First-principles data

formula, symmetry, case, method, remark, result
monoclinic HfO₂, -, "tin-yttrium pair (Sn_Hf–Y_Hf), energetically preferred configuration in each charge state", DD-r2SCAN, the supercell may bias an open shell's anisotropy; not checked against measurements, "dE_f/dε for biaxial strain in the (001) plane, tension positive, q = 0 -104 meV/%; dE_f/dε (uniaxial stress ∥ [100], tensile ε > 0, q = 0) -35 meV/%"
pristine Mo(110), -, "C atom (bonded to H, 2 C and Mg, and to Mo of the surface; one of 2 alike) of intact adsorbed MgCp2, coverage 0.89 × 10¹⁴ cm⁻²", r2SCAN ΔSCF on r2SCAN+rVV10 geometries, "its lab check passed, but had no case like this; partly dissociated, with a bond stretched by over 18%", "EB(C 1s) (EF = 0, calibrated to one experimental line) 284.27 eV"
amorphous ternary oxide containing gallium and zinc in a mole ratio of 1 to 2, -, "O atom (bonded to 1 Ga and 2 Zn; 3.81 Å from the defect) at an O vacancy holding two H (charge 0; as two H on metals; the missing O was bonded to 1 Ga and 3 Zn; nearest metals Ga at 1.8 Å, Zn at 2.1 Å, Zn at 2.2 Å, Zn at 3.1 Å and Zn at 3.2 Å)", r²SCAN, such values missed their lab check; a learned potential made the glass; includes a lasting rearrangement of the glass, ¹⁷O C_Q 4.22 MHz; EFG asymmetry parameter η 0.87
gaseous RuH(NHSi(OSiH3)3)(C2H5)Cp(CO), -, -, ωB97X-D3(BJ), "a species has a lower, rearranged form", electric dipole moment 4.97 D
gallium dangling bond back-bonded to three arsenic atoms near the interface of Al₂O₃ with the (110) surface of In₀.₅Ga₀.₅As, -, "1.2 Å into the In0.5Ga0.5As from interface 1, the upper (110) face of In0.5Ga0.5As against Al2O3, total charge 0, reaction: Ga-H → bare Ga + H on a nearby anion", HSE, one path at one site in one model; not checked against measurements, "barrier for the forward reaction 2.51 eV; activation energy for the reverse reaction, Ea,r 0.93 eV; EFS − EIS 1.59 eV"
"hydroxylated monoclinic ZrO2(-111), with 4.5 bridging OH per nm²", -, "Cl atom (in ClP; bonded to P; accepting an H bond from O) of reacted PCl3 (split into ClP (on O) and 2 × Cl (on Zr)), coverage 0.75 per nm²", r2SCAN ΔSCF on r2SCAN+rVV10 geometries, not checked against measurements; other products may be lower, "EB(Cl 2p3/2) − EB(Cl 2p3/2, Cl bonded to P in PCl₃ gas) -2.97 eV; initial-state contribution to the Cl 2p3/2 core-level shift relative to Cl bonded to P in gas-phase PCl₃ -1.47 eV; final-state relaxation contribution to the Cl 2p3/2 chemical shift from chlorine bonded to phosphorus in the free PCl₃ molecule -1.50 eV"
Hf(HF)NF3 adsorbed on Hf/N-terminated HfN(100), -, -, r2SCAN+rVV10//rev-vdW-DF2, the same calculation in rev-vdW-DF2 missed its lab check, "reaction energy to form it from solid hafnium and gaseous HF, NH₃ and H₂ -10.18 eV"
"bare α-quartz SiO2(0001), closed by siloxane bridges", -, "reaction Sn(NMe2)4 → Sn(NMe2)3* + NMe2* (dissociative adsorption), slab model with a 1.44 nm² lateral cell", r2SCAN+rVV10, not checked against measurements; another bond may react more easily; may be largely strain, "reaction energy ΔE, separated reactants → product 2.74 eV"
WOCl₄* → WOCl₃* + Cl* step on Si-terminated t-WSi₂(112) at a CH₃ precoverage of 4.8 nm⁻², -, slab area 1.24 × 10⁻¹⁴ cm² per cell, harmonic transition-state theory on optB88-vdW//rev-vdW-DF2, "the same calculation in rev-vdW-DF2 missed its lab check on clean surfaces' barriers; includes a transfer of charge that depends on the cell, and is probably overstated; the surface itself rearranges; the layer rearranges into a higher form than its reference, and a lower one may exist; DFT didn't follow the whole path; may be too fast, as any rise to the separated fragments isn't counted", log10 of the forward rate coefficient in s⁻¹ at 200 °C -4.1; log10 of the forward rate coefficient in s⁻¹ at 300 °C -1.3; log10 of the forward rate coefficient in s⁻¹ at 400 °C 0.6
reaction [Y(C₂H₆O₇P₂)(H₂O)₆]⁺(aq) ⇌ [Y(C₂H₅O₇P₂)(H₂O)₆](aq) + H⁺(aq), -, "ligand, in any protonation state: 1-hydroxyethane-1,1-diphosphonate", PBE0-D3(BJ)/SMD//B3LYP-D4 with 12 explicit outer waters, the same calculation in ωB97M-V/SMD missed its lab check; the method's mean absolute error on like measurements is 2.2 log units, acid ionization constant (pK_a) at 25 °C 3.9
wurtzite GaN, P6₃mc, "cadmium-magnesium pair (Cd_Ga–Mg_Ga), spin state with total moment 1 μB for defect charge -1 and 0 μB for defect charge -2", HSE, the pair isn't bound at some charges, trap level Et − Ev (-/2-) 1.13 eV; trap depth Ec − Et (-/2-) 2.08 eV
"missing O atom with 2 H atoms added, near the boundary of monoclinic HfO₂(001) on amorphous SiO₂", -, "within monoclinic HfO₂, 0.2 Å away from interface no. 1", r²SCAN, one site in one model; a nearby site is lower; a lower state of another sort isn't counted; includes a wider rearrangement of the stack; the same calculation in HSE06 missed its lab check, "Et − EV (+2/0, m-HfO₂) 2.71 eV"
amorphous In-Zn oxide (In:Zn = 5:1), -, "O atom (bonded to 3 In and 1 Zn; 3.88 Å from the defect) at an O vacancy (charge +2; the missing O was bonded to 3 In; nearest metals In at 2.5 Å, In at 2.6 Å, In at 2.6 Å, In at 3.4 Å and In at 3.4 Å)", HSE06 on r2SCAN geometries, such values missed their lab check; a learned potential made the glass, ¹⁷O C_Q 2.69 MHz
hydroxylated ZnO(0001) (wurtzite) with 5.6 μ-OH per nm², -, "reaction O-H* + O-ZnMe* → (O)2Zn* + CH4 (later ligand exchange; following O-H* + ZnMe2 → O-ZnMe* + CH4; the grafted Zn is bonded to one O and one OH of the surface), simulation box cross-sectional area: 1.08 nm2", HSE06-D3(BJ)//r2SCAN+rVV10, the polar slab has an unscreened field, computed band gap of the thin slab before the reaction step (surface states included) 2.79 eV; vacuum-referenced highest occupied level of the unreacted slab -5.94 eV; pre-reaction slab LUMO (vs. vacuum) -3.14 eV; computed transition-state bandgap of the thin slab with surface states included 2.58 eV
(2×2)-O_hcp/Ru(0001) at θ_O = 0.25, -, "C atom (in C8H20N2Si; bonded to 2 H, N and C; C-N 1.50 Å, C-C 1.52 Å; one of 2 alike) of reacted SiH2(NEt2)2 (split into C8H20N2Si (on O and Ru) and 2 × H (on Ru)), coverage 0.57 × 10¹⁴ cm⁻²", r2SCAN ΔSCF on r2SCAN+rVV10 geometries, "its lab check passed, but had no case like this; other products may be lower", "EB(C 1s) (EF = 0, calibrated to one experimental line) 285.40 eV"
a-Al₂O₃/ML-MoS₂, -, O atom (bonded to 1 S at 1.51 Å and 1 Al at 1.94 Å with an angle of 146°; 0.0 Å from the defect's centre; 0.1 Å into the amorphous Al2O3 from the interface) at an O dangling bond (backed by two Al) (charge +1; 0.1 Å into the amorphous Al2O3 from the interface) in a stack, PBEsol ΔSCF on HSE06+D3(BJ) geometries, atoms' shifts narrowly missed their lab check; one small model of the interface; includes a wider rearrangement of the stack; atoms move off their sites; the defect has rebonded away from its first site, change in the same atom's O 1s binding energy on introducing the defect 0.42 eV; initial-state contribution to the O 1s core-level shift relative to the same atom without the defect 1.76 eV; final-state term of ΔEB(O 1s) relative to the same atom in the defect-free model -1.34 eV
the reaction SiH3CH3* → SiH2CH3* + H* on Ru/Si-terminated CsCl-type RuSi(110) precovered with 8.2 CH3 per nm², -, 0.97 nm² cell, RPBE//rev-vdW-DF2, "the surface itself rearranges; the layer rearranges into a higher form than its reference, and a lower one may exist", "Ea of the reverse step, with the products adsorbed apart as the reference 0.40 eV; ETS − E(gas-phase reactant) 1.28 eV; transition-state energy relative to that on the clean surface, both referenced to the gas phase 1.76 eV"
ZrHfO₄, Cmmm, platinum replacing zirconium, r²SCAN, the spin is unsure, Pt local moment for q = +1 (PAW sphere) 0.38 μB; Pt local moment for q = -1 (PAW sphere) 0.64 μB
the gas-phase oxidative addition Rh(C2H4)2(acac) + Si2H6 → Rh(C2H4)2(SiH3)2(acac), -, acac: acetylacetonate, PBE0-D3(BJ)//ωB97X-D3(BJ), the same calculation in ωB97M-V missed its lab check on transition metals' reaction enthalpies, reaction enthalpy ΔHr (298 K) -47.4 kJ mol⁻¹
bare W(110), -, "C atom (in CO; bonded to O, and to 3 W of the surface) of reacted COS (split into CO (on W) and S (on W)), coverage 0.88 per nm²", r2SCAN ΔSCF on r2SCAN+rVV10 geometries, "its lab check passed, but had no case like this; other products may be lower", "EB(C 1s) (EF = 0, calibrated to one experimental line) 284.59 eV"
bare GaAs(110), -, "C atom (bonded to 3 H and Ga; C-Ga 1.96 Å) of intact adsorbed GaMe3, coverage 0.74 per nm²", PBEsol ΔSCF on r2SCAN+rVV10 geometries, "not checked against measurements; at best metastable, as a reacted form is lower", chemical shift ΔEb of the C 1s core level relative to C with 3 H and one Ga as bonded neighbours in an isolated Ga(CH3)3 molecule -1.44 eV
Al, Fm-3m, "randomly placed Zr atoms on Al sites, 2.9 per 100 lattice sites", r2SCAN on PBEsol geometries, -, "electronic density of states at the Fermi energy, N(EF) 0.40 states/(eV atom)"
AlAs, F-43m, "under a constant hydrostatic pressure of 8 GPa, in tension along [100], other stresses relaxed, stress and strain counted from the hydrostatic state", GGA-PBEsol, -, tensile stress (true) at 15% extension 14.7 GPa; tensile stress (true) at 17.5% extension 17.7 GPa; tensile stress (true) at 20% extension 20.5 GPa
Cl added to a regular Si-Si bond near the interface of SiO₂ on Si-strained Si₀.₇₅Ge₀.₂₅(001), -, 1.6 Å from interface 1 on the Si₀.₇₅Ge₀.₂₅ side, HSE, one site in one model; the passivant doesn't stay bonded at the defect; the defect moves or rebonds away from this site; its depth differs with its charge; not checked against measurements, "dissociation energy for release of a free Cl atom, defect charge q = +1 in both initial and final states 2.69 eV; dissociation energy for release of a free Cl atom, defect charge q = 0 in both initial and final states 1.49 eV; energy gain upon attaching an isolated chlorine atom with the electron chemical potential at the VBM of Si₀.₇₅Ge₀.₂₅ 1.57 eV; energy gain on capture of a neutral Cl atom from vacuum (Fermi level at the centre of the Si₀.₇₅Ge₀.₂₅ gap, positive if exothermic) 1.49 eV"